gas-phase dissociative ionization e⁻ + SeCl(OEt) → Se(OEt) + Cl⁺ + 2 e⁻ by r²SCAN-D4//ωB97X-D3(BJ) (remark: not checked against measurements) => thermochemical threshold energy at 0 K 15.72 eV
aqueous cleavage of the Si-O bond of Si(OH)2-O in the ring Si(OH)2O(Si(OH)2O) (a cluster model of strained SiO2) by H3PO4, 3 additional explicit water molecules, 1 M etchant, associative mechanism by ωB97M-V/SMD//B3LYP-D4 (remark: this method missed its lab check; the change with temperature is unreliable) => Gibbs energy barrier at 80 °C (largest rise from the reactants or any minimum reached first) 32.8 kJ/mol, log10 of the Eyring rate per bond in s⁻¹ (80 °C, 1 mol/L of etchant) 8.0, Gibbs energy barrier at 160 °C (largest rise from the reactants or any minimum reached first) 51.9 kJ/mol, log10 of the Eyring rate per bond in s⁻¹ (160 °C, 1 mol/L of etchant) 6.7